Calculated properties

formula  space group  case  theory  remark  result
Cl in place of one Rh atom 1.2 Å below the Rh(110) surface  -  Cl relaxes off the site  r2SCAN+rVV10 on rescaled rev-vdW-DF2 geometries  the same calculation in rev-vdW-DF2 missed its lab check on pure metals  substitution energy (Cl taken from gaseous HCl minus ½ H2, Rh returned to solid Rh) -0.36 eV; segregation energy (from the like site 5.2 Å deep, negative if this site is favored) -3.83 eV
non-crystalline In₂O₃  -  O atom (neighbours In at 2.07 Å (which has 5 O), In at 2.17 Å (6 O), In at 2.24 Å (6 O); 2.66 Å from the defect) at an O vacancy (charge +2; the missing O was bonded to 4 In; nearest metals In at 2.1 Å, In at 2.2 Å, In at 2.3 Å, In at 2.7 Å and In at 3.5 Å)  LAK with a full core hole on r2SCAN geometries  such values missed their lab check; a learned potential made the glass; the structure isn't a minimum in HSE06; includes a lasting rearrangement of the glass  shift of the onset of the O K-edge absorption (relative to the same atom without the defect) -0.57 eV; shift of the centroid of the O K-edge absorption (relative to the same atom without the defect) -0.09 eV
wurtzite zinc(II) oxide  -  Sn incorporated on the Zn sublattice (Sn_{Zn}), charge +1, spin 1/2, about C3v symmetry, nucleus: O with 4 Zn at 1.96 to 1.99 Å, 3.79 Å from the atom with the most spin, mean of 9 alike  DFT-HSE06  probably depends on the cell's size  isotropic ¹⁷O hyperfine coupling a -18.6 MHz; axial ¹⁷O hyperfine coupling b (A∥ = a + 2b) -0.82 MHz; quadrupole coupling eQVzz/h of ¹⁷O -0.37 MHz; field-gradient asymmetry η 0.18; net spin on the atom (in its Voronoi cell) 0.008 electrons; net s spin on the atom (in its PAW sphere) 0.002 electrons
Ni₂ZrSi₂  I4/mmm  r2SCAN structure  DFT-r2SCAN  -  product ρλ of resistivity and mean free path (constant mean free path, along a) 11.7 ×10⁻¹⁶ Ω m²; product ρλ of resistivity and mean free path (constant mean free path, along c) 7.21 ×10⁻¹⁶ Ω m²; product ρλ of resistivity and mean free path (constant mean free path, from the conductivity's mean over directions) 9.69 ×10⁻¹⁶ Ω m²
m-hafnia  -  Au incorporated on the Hf sublattice (Au_{Hf}), charge +1, atom: O with 3 Hf at 2.06 to 2.12 Å, 2.8 Å from the defect  DFT-r2SCAN  -  Bader charge of O (ground state) -1.29 e; change in the Bader charge of O (from the perfect crystal) 0.06 e
bare RuAl (110) substrate  -  O atom (in O3Ru; bonded to Ru) of reacted RuO4 (split into O2Ru (on Al and Ru) and 2 × O (on Al and Ru)), coverage 1.00 per nm²  PBEsol ΔSCF on r2SCAN+rVV10 geometries  its lab check passed, but had no case like this; other products may be lower  core-level O 1s binding energy (from the Fermi level, calibrated to one measured line) 529.47 eV
zinc-blende GaP  F-43m  Ru on Ga's site, net spin 1 μB at charge 0 and 2 μB at charge -1  DD-r2SCAN  the spin is unsure; such values missed their lab check  relaxation energy (charge 0, from the geometry of charge -1) 0.19 eV; Huang Rhys factor (charge 0, from the geometry of charge -1) 9.5; effective phonon energy (charge 0, along the 0/-1 configuration coordinate) 18 meV; relaxation energy (charge -1, from the geometry of charge 0) 0.18 eV; Huang Rhys factor (charge -1, from the geometry of charge 0) 9.2; effective phonon energy (charge -1, along the 0/-1 configuration coordinate) 18 meV
amorphous multicomponent oxide with In, Ga and Zn cations in a mole ratio of 1:2:1  -  In atom (neighbours O at 2.08, 2.14, 2.26 and 2.32 Å; H at 2.01 Å; nearest metal Ga at 2.96 Å; 2.01 Å from the defect) at an O vacancy holding one H (charge 0; as H on metal; the missing O was bonded to 1 In, 1 Ga and 1 Zn; nearest metals Ga at 1.8 Å, In at 2.1 Å, Zn at 2.5 Å, Ga at 2.9 Å and Zn at 3.1 Å)  HSE06 on r2SCAN geometries  a learned potential made the glass; it may ionize in a larger cell; this form is never the stable one in HSE06  net s spin on the atom (in its PAW sphere) 0.083 electrons; net p spin on the atom (in its PAW sphere) 0.039 electrons; net d spin on the atom (in its PAW sphere) 0.010 electrons
2H polytype of WS₂ (P63/mmc) with vanadium replacing 12.5% of the tungsten (2.3×10²¹ dopant atoms per cm³)  -  bulk layered crystal, periodic array of neutral dopants, at the undoped r2SCAN+rVV10 lattice, site symmetry -6m2  r2SCAN+rVV10  not checked against measurements  mean nearest-neighbor distance of V 2.356 Å; displacement of V from the lattice site 0.00 Å; mean nearest-neighbor distance of the replaced atom in the undoped host 2.409 Å
aqueous cleavage of the Si-H bond of Si(SiH3)3-H (a cluster model of silicon) by water (helped by F⁻)  -  3 further explicit waters, etchant at 1 mol/L, associative path  DLPNO-CCSD(T)/CBS//B3LYP-D4 plus ωB97M-V/SMD solvation  this method missed its lab check  Gibbs energy barrier at 25 °C (largest rise from the reactants or any minimum reached first) 139.4 kJ/mol; log10 of the Eyring rate per bond in s⁻¹ (25 °C, 1 mol/L of etchant) -11.6
hafnium orthosilicate (HfSiO₄)  I4₁/amd  diffusion of interstitial F, path: the lowest for long-range travel along one line, charge +1  DFT-r2SCAN  not checked against measurements  migration barrier 1.70 eV
gaseous InH3(PMe3)⁻  -  doublet, in loosely held pieces, anion of: trihydrido(trimethylphosphine)indium  ωB97X-D3(BJ)  the ion is at best metastable  Hirshfeld charge on the In atom -0.22 e; Hirshfeld spin population on the In atom 0.81